At the ωB97M-V//PBE0-D3(BJ) level, the gas-phase reaction Ti(OiPr)4 + SiH4 → TiH(OiPr)3 + SiH3(OiPr) (remark: not checked against measurements; the saddle lies below the separated products; a lower saddle may have been missed) shows a one-step enthalpic barrier at 298 K, measured from the isolated reactants of 54.9 kJ/mol, a one-step Gibbs free energy barrier at 298 K and 1 bar relative to the separated reactants of 103 kJ/mol, a one-step Gibbs free energy barrier at 500 K and 1 bar relative to the separated reactants of 136 kJ/mol and a one-step Gibbs free energy barrier at 700 K and 1 bar relative to the separated reactants of 168 kJ/mol.
According to DD-PBE0, interstitial H in amorphous InGaZnO4 of low density (5.53 g/cm³) (mean over sites) (remark: a learned potential made the glass; not checked against measurements) has a lowest single-step proton hopping barrier between O atoms, charge state +1 of 0.70 eV.
At the rev-vdW-DF2 with HSE06 band edges level, an As-on-Al substitution in Al7BN8 (Cm) (ordered alloy, Wyckoff 4b, NN: 4 N, d_avg = 1.90 Å, Δμi = 0 vs. pure elements) (remark: not checked against measurements) shows a ΔHf (EF = E_VBM + Eg/2) of 4.85 eV and a most stable charge state with the Fermi level at midgap of 2 e.
At the r2SCAN on r2SCAN+rVV10 geometries level, a surface Si atom (bonded to 3 Si, and to O of the adsorbate; 0.4 Å below the adsorbate-free surface's top heavy atom) beside intact adsorbed acetic acid on unpassivated silicon (100) in the p(2×2) tilted-dimer structure (coverage 0.85 × 10¹⁴ cm⁻²) shows a ground-state Bader charge of Si of 0.69 e and a final-state Bader charge of Si, including the core-hole charge of -0.32 e.
At the RPBE//r2SCAN+rVV10 level, the reaction O-Hf(C5H5)(NMe2)2* + H2O → O-Hf(C5H5)(NMe2)(OH)* + HNMe2 (co-reactant's ligand exchange; following O-H* + HfCp(NMe2)3 → O-Hf(C5H5)(NMe2)2* + HNMe2; the grafted Hf is bonded to one O of the surface) on alpha-cristobalite SiO2 (101) surface, single silanol coverage 4.9 /nm² (1.63 nm² supercell) (remark: not checked against measurements) shows an E_ads of the unreacted molecule (negative = bound) of -0.34 eV, a reaction energy ΔE, separated reactants → separated products of -0.98 eV, a reaction energy ΔE, separated reactants → adsorbed products (before desorption) of -0.30 eV and a product desorption energy of -0.67 eV.
At the r2SCAN+rVV10 level, a free-standing (100) slab of tetragonal (P42/nmc) Hf0.5Zr0.5O2 with 8 cation layers (indices based on a 3.6 × 3.6 × 5.2 Å unit cell, layered Hf/Zr ordering, 5 adsorbed H2O per face, 37 Å² surface cell) (remark: not checked against measurements; some molecules are loosely bound and turn easily; sensitive to the arrangement of H) shows a mean Bader charge of the cations in cation layer 1 from the higher-vacuum-level face of 2.66 e, a mean Bader charge of the cations in cation layer 2 from the higher-vacuum-level face of 2.69 e, a mean Bader charge of the cations in cation layer 3 from the higher-vacuum-level face of 2.68 e, a mean Bader charge of the cations in cation layer 4 from the higher-vacuum-level face of 2.68 e, a mean Bader charge of the cations in cation layer 5 from the higher-vacuum-level face of 2.68 e and a mean Bader charge of the cations in cation layer 6 from the higher-vacuum-level face of 2.67 e.
At the r²SCAN level, a Zn atom (bonded to 4 O; 3.95 Å from the defect) at an O vacancy holding one H (charge +1; as H on metal; the missing O was bonded to 4 Zn; nearest metals Zn at 1.7 Å, Zn at 2.0 Å, Zn at 2.4 Å, Zn at 2.6 Å and Zn at 3.4 Å) in indium zinc oxide (amorphous, 1 In per 3 Zn) (remark: not checked against measurements; a learned potential made the glass; includes a lasting rearrangement of the glass; without the cell's charged background, about 0.2 eV higher per unit of positive charge; with the core hole its sign may differ) shows a ΔEB(Zn 1s, initial state) with respect to the pristine-film Zn average of -0.08 eV and a Zn 1s BE shift (initial state only, same atom, defective minus pristine) of -0.17 eV.
At the ωB97M-V/SMD//B3LYP-D4 level, the intermediate formed during Ti–O scission of the TiO2 model cluster TiF3-OTi(OH)3 by aqueous HF (3 further explicit waters, etchant at 1 mol/L, a path on which the metal first binds the new group; at this point: with the bond whole and a new group other than water on the metal) shows a Wiberg bond index of the Ti–O bond to the leaving group of 0.71, a central Ti atomic charge (IAO) of 1.62 e and a leaving-oxygen IAO charge of -0.72 e.
According to r2SCAN molecular dynamics, a recoiling Si atom in Si3N4 (β-Si3N4 structure, bonded to 4 N, 182-atom cell at 0 K, kicked about 3° off [11-20], 25° from pointing at a bonded neighbour, on a line that passes 0.7 Å from the N atom 1.6 Å ahead, one trajectory after a recoil of 39.1 eV) has an excess potential energy over the defect-free crystal at t = 3.43 fs of 7.68 eV, an excess potential energy over the defect-free crystal at t = 4.84 fs of 12.75 eV, an excess potential energy over the defect-free crystal at t = 7.18 fs of 11.91 eV, an excess potential energy over the defect-free crystal at t = 11.37 fs of 15.48 eV, an excess potential energy over the defect-free crystal at t = 16.87 fs of 21.64 eV and an excess potential energy over the defect-free crystal at t = 24.65 fs of 26.66 eV.
According to r²SCAN, Mg migration by the interstitial mechanism in zinc-blende GaAs (F-43m) (path: the lowest for long-range travel, charge +2) (remark: a rival form or path lies close; this method missed its lab check) has a migration energy Em at ΔV/V0 = -1.5% (hydrostatic) of 0.874 eV, a migration energy Em at ΔV/V0 = +1.5% (hydrostatic) of 0.825 eV, a lowest migration barrier over all orientations under -2% biaxial strain in the (001) plane of 0.882 eV, a lowest migration barrier over all orientations under +2% biaxial strain in the (001) plane of 0.808 eV, a migration energy at -1% strain under uniaxial stress along [110], most favorable orientation of 0.841 eV and a migration energy at +1% strain under uniaxial stress along [110], most favorable orientation of 0.825 eV.
At the r²SCAN level, Al substituting for Si at the Σ11 (113)[1-10] symmetric tilt grain boundary in fluorite CoSi2 (substituting for Si 1.4 Å from the boundary plane, one solute atom per 0.94 nm²) (remark: not checked against measurements) shows a ΔE_seg from a substitutional site in bulk CoSi2 (negative = attractive) of -0.59 eV.
According to RPBE//rev-vdW-DF2, the reaction CH3CH(CH3)NC(CH3)NC(CH3)CH3* + O* → CH3CH(CH3)NC(CH3)NC(CH2)CH3* + OH* on Cu(111) (remark: not checked against measurements) has a ΔE_rxn (species adsorbed separately) of -0.67 eV.